First-principles data

Task: estimate the r²SCAN+U result for monoclinic Ba3Mn2V4O14F2 (C2/m, #12).
Answer: rms displacement of F along the a axis at 298 K 0.113 Å, F rms displacement from equilibrium along b, ⟨u_b²⟩^(1/2), at 298 K 0.101 Å and root-mean-square displacement of fluorine along the c axis at 298 K 0.111 Å

Q: What does DFT-r2SCAN give for monoclinic CaAg2MgF6 (calcium silver magnesium fluoride) (P2_1/c, #14)?
A: The rms displacement of Ag along the a axis at 298 K is 0.126 Å, the Ag rms displacement from equilibrium along b, ⟨u_b²⟩^(1/2), at 298 K is 0.130 Å, the root-mean-square displacement of silver along the c axis at 298 K is 0.134 Å, the rms displacement of Ca along the a axis at 298 K is 0.097 Å, the Ca rms displacement from equilibrium along b, ⟨u_b²⟩^(1/2), at 298 K is 0.094 Å and the root-mean-square displacement of calcium along the c axis at 298 K is 0.099 Å.

Q: What does DFT-r2SCAN give for Mg2HfZrN4 (P2/m)?
A: The rms displacement of Mg along the a axis at 298 K is 0.068 Å, the Mg rms displacement from equilibrium along b, ⟨u_b²⟩^(1/2), at 298 K is 0.077 Å, the root-mean-square displacement of magnesium along the c axis at 298 K is 0.077 Å, the rms displacement of Hf along the a axis at 298 K is 0.060 Å, the Hf rms displacement from equilibrium along b, ⟨u_b²⟩^(1/2), at 298 K is 0.051 Å and the root-mean-square displacement of hafnium along the c axis at 298 K is 0.051 Å.

Q: What does r²SCAN+rVV10 give for monoclinic Ge2SbSe3 (P2_1/m, #11)?
A: The rms displacement of Se along the a axis at 298 K is 0.146 Å, the Se rms displacement from equilibrium along b, ⟨u_b²⟩^(1/2), at 298 K is 0.107 Å and the root-mean-square displacement of selenium along the c axis at 298 K is 0.159 Å.

Q: What does DFT-r2SCAN give for orthorhombic CsAlH4 (cesium aluminum hydride) (Pnma, #62)?
A: The rms displacement of H along the a axis at 298 K is 0.305 Å, the H rms displacement from equilibrium along b, ⟨u_b²⟩^(1/2), at 298 K is 0.303 Å and the root-mean-square displacement of hydrogen along the c axis at 298 K is 0.310 Å.

Task: estimate the r²SCAN+rVV10 result for Rb3Ru2Cl9 (P63/mmc).
Answer: root-mean-square displacement of rubidium along the c axis at 298 K 0.153 Å, u_rms,⊥c(Rb, 298 K) 0.162 Å, root-mean-square displacement of ruthenium along the c axis at 298 K 0.113 Å, u_rms,⊥c(Ru, 298 K) 0.109 Å, root-mean-square displacement of chlorine along the c axis at 298 K 0.141 Å and u_rms,⊥c(Cl, 298 K) 0.143 Å

Task: estimate the DFT-r2SCAN result for orthorhombic K2GdF5 (potassium gadolinium fluoride) (Pnma, #62).
Answer: rms displacement of F along the a axis at 298 K 0.131 Å, F rms displacement from equilibrium along b, ⟨u_b²⟩^(1/2), at 298 K 0.121 Å and root-mean-square displacement of fluorine along the c axis at 298 K 0.125 Å

Q: What does r²SCAN+U give for orthorhombic MnVSbO6 (Pbcn, #60)?
A: The rms displacement of Sb along the a axis at 298 K is 0.054 Å, the Sb rms displacement from equilibrium along b, ⟨u_b²⟩^(1/2), at 298 K is 0.056 Å, the root-mean-square displacement of antimony along the c axis at 298 K is 0.049 Å, the rms displacement of O along the a axis at 298 K is 0.078 Å, the O rms displacement from equilibrium along b, ⟨u_b²⟩^(1/2), at 298 K is 0.077 Å and the root-mean-square displacement of oxygen along the c axis at 298 K is 0.073 Å.

Q: What does DFT-r2SCAN give for orthorhombic Ag3Sb (silver antimonide) (Pmmn, #59)?
A: The rms displacement of Ag along the a axis at 298 K is 0.132 Å, the Ag rms displacement from equilibrium along b, ⟨u_b²⟩^(1/2), at 298 K is 0.134 Å, the root-mean-square displacement of silver along the c axis at 298 K is 0.137 Å, the rms displacement of Sb along the a axis at 298 K is 0.112 Å, the Sb rms displacement from equilibrium along b, ⟨u_b²⟩^(1/2), at 298 K is 0.113 Å and the root-mean-square displacement of antimony along the c axis at 298 K is 0.109 Å.

Q: What does DFT-r2SCAN give for monoclinic BaLa(BO3)2 (C2/c, #15)?
A: The rms displacement of B along the a axis at 298 K is 0.101 Å, the B rms displacement from equilibrium along b, ⟨u_b²⟩^(1/2), at 298 K is 0.101 Å, the root-mean-square displacement of boron along the c axis at 298 K is 0.103 Å, the rms displacement of O along the a axis at 298 K is 0.134 Å, the O rms displacement from equilibrium along b, ⟨u_b²⟩^(1/2), at 298 K is 0.119 Å and the root-mean-square displacement of oxygen along the c axis at 298 K is 0.134 Å.

Task: estimate the DFT-r2SCAN result for monoclinic Rb2LiLa(BO3)2 (P2_1/c, #14).
Answer: rms displacement of Rb along the a axis at 298 K 0.147 Å, Rb rms displacement from equilibrium along b, ⟨u_b²⟩^(1/2), at 298 K 0.118 Å, root-mean-square displacement of rubidium along the c axis at 298 K 0.139 Å, rms displacement of Li along the a axis at 298 K 0.099 Å, Li rms displacement from equilibrium along b, ⟨u_b²⟩^(1/2), at 298 K 0.124 Å and root-mean-square displacement of lithium along the c axis at 298 K 0.107 Å

Q: What does DFT-r2SCAN give for Ca2GaRhO5 (Cmc21)?
A: The rms displacement of Rh along the a axis at 298 K is 0.053 Å, the Rh rms displacement from equilibrium along b, ⟨u_b²⟩^(1/2), at 298 K is 0.053 Å, the root-mean-square displacement of rhodium along the c axis at 298 K is 0.065 Å, the rms displacement of O along the a axis at 298 K is 0.078 Å, the O rms displacement from equilibrium along b, ⟨u_b²⟩^(1/2), at 298 K is 0.072 Å and the root-mean-square displacement of oxygen along the c axis at 298 K is 0.083 Å.